Simulation summary

monoclinic BaIrO3 (C2/m) / r²SCAN / density of states within about 0.4 eV of the Fermi level: 0.349 states/eV per atom / largest spin moment on one atom: 0.594 μB
monoclinic intermetallic Sr3Ag2In9 (C2/m), neutral In_Sr center (17-fold site), supercell size: 28 atoms / r2SCAN+D3(BJ) / density of states within about 0.4 eV of the Fermi level: 0.284 states/eV per atom
Zr3GeO8 (I-42m), Mo substituting for Zr (8-fold site), 1 in 6 / PBEsol+SOC / net spin moment of the cell: 1.995 μB / largest spin moment on one atom: 1.602 μB / largest orbital moment on one atom, in size: 0.090 μB
LiUFe4P4 (Cmmm) / PBEsol+SOC / density of states within about 0.4 eV of the Fermi level: 0.846 states/eV per atom
In5GaN6 (P2), Sn substituting for In (site 2 of 3), 1 in 10 / r²SCAN / substitution energy: 0.67 eV
orthorhombic ordered Si0.5Ge0.5 (Pmma) / HSE06 / volume: 21.4 Å³/atom
triclinic Sc3Se2S2 (P-1) / r²SCAN / calculated band gap: 0.00 eV
rhombohedral intermetallic La3YZn3Ga (R3m) / PBEsol / formation energy: -0.36 eV/atom
cubic intermetallic MgTiAuAg(110) (F-43m), 9.1 Å slab / r2SCAN+rVV10 / density of states within about 0.2 eV of the Fermi level: 0.746 states/eV per atom
BaSrLa2N2Se2 (Pc) / PBEsol / energy of mixing from BaLaNSe and SrLaNSe in the Pca21 structure: 13.01 meV/atom
orthorhombic titanium niobium tungsten nitride TiNbW2N4 (Amm2), O_N center (next to 2 Nb, 1 Ti and 3 W), 1 in every 12 substituted / HSE06 (remark: doubtful: it includes the strain energy of another functional's geometry) / substitution energy: 0.31 eV
HfZrTiPd2Ni2As4 (Pm) / r2SCAN+SOC / calculated gap between filled and empty levels: 0.000 eV
rhombohedral In3Al2N2P3 (R3m) / PBEsol / lowest optical phonon at the zone centre (negative if imaginary): 39.40 cm⁻¹
triclinic GaAl4PAs4 (P1), Sb_As center (site 4 of 4), 1 in every 12 substituted / HSE06 / calculated widest gap near the Fermi level: 1.993 eV / calculated gap between filled and empty levels: 1.993 eV
orthorhombic intermetallic Co2NiAgAl4(100) (Cmmm), 15.1 Å slab / r²SCAN / mean distance to the nearest neighbour: 2.470 Å / distance between the film's outermost nuclei: 14.42 Å / shortest distance between two atoms: 2.392 Å
IrPd5 (P-6m2), (11-20) surface, 8.2 Å film / HSE06 / calculated band gap: 0.00 eV
α′-digallium trisulfide (Cc), Rh_Ga center (site 2 of 2), 1 in every 12 substituted / HSE06 (remark: doubtful) / calculated widest gap near the Fermi level: 1.188 eV; vs measured: undoped Ga2S3 (Cc): band gap = 2.8 eV
triclinic mercury bismuth telluride Hg5BiTe6 (P1), two solute atoms far from each other / HSE06 (remark: doubtful: it includes the strain energy of another functional's geometry) / interaction energy of the pair (negative for attraction): -1.045 eV
tetragonal magnesium rhodium aluminum boride Mg2Rh5AlB2 (P4/mbm) / HSE06 / density of states within about 0.4 eV of the Fermi level: 0.206 states/eV per atom / shear modulus (Hill average): 109.5 GPa / Young's modulus (Hill average): 278.2 GPa / elastic constant C11: 339.5 GPa / elastic constant C12: 136.9 GPa / elastic constant C13: 108.7 GPa
Y2Ga3Al3 (Pmmm), neutral Ga-on-Y antisite, 32-atom cell / r²SCAN / density of states within about 0.4 eV of the Fermi level: 0.366 states/eV per atom
TiNiAl2 (P4/mmm), neutral Ti-on-Al antisite, 32-atom cell / PBEsol / density of states within about 0.4 eV of the Fermi level: 0.621 states/eV per atom
triclinic Mg4ZnSTeSe3 (P1) / HSE06 / volume: 26.1 Å³/atom
tetragonal scandium gallium telluride Sc5GaTe4 (I4/m) / PBEsol / volume: 23.7 Å³/atom
trigonal intermetallic La6Co2Pd(11-20) (P-31m), 10.4 Å slab / r²SCAN / surface energy: 0.79 J/m2
tetragonal cadmium indium aluminum antimonide CdIn11Al4Sb16 (I-4) / HSE06 / calculated widest gap near the Fermi level: 0.712 eV / calculated gap between filled and empty levels: 0.000 eV
Mo2STe3 (Pm) / r2SCAN+rVV10 / mean distance from Te to its 3 nearest neighbours: 2.786 Å
tetragonal Cu2MnSiS4 (I-42m), neutral V_Si center, supercell size: 32 atoms / BEEF-vdW / net spin moment of the cell: 16 μB / largest spin moment on one atom: 4.183 μB
orthorhombic ordered Hf0.5Ti0.5Si2 (Pmma) / r²SCAN / lattice constant a: 3.609 Å / lattice constant b: 3.591 Å / lattice constant c: 14.05 Å / density: 6.178 g/cm³ / mean distance to the nearest neighbour: 2.523 Å / shortest distance between two atoms: 2.375 Å
MgOsO4 (Cmmm), (010) surface, 6.5 Å film / rev-vdW-DF2 / work function: 6.12 eV
monoclinic InSbS (Cm), atomically thin sheet, 1 monolayer / HSE12 (remark: doubtful) / ionization energy: 7.14 eV
Y5AgIn4 (P4/mmm), (110) surface, 10.0 Å film / PET-MAD-S 1.6 (machine-learned potential) / surface energy: 0.99 J/m2
rhombohedral strontium platinum oxide SrPtO3(11-20) (R-3), 11.1 Å slab / HISS / electron affinity: 3.14 eV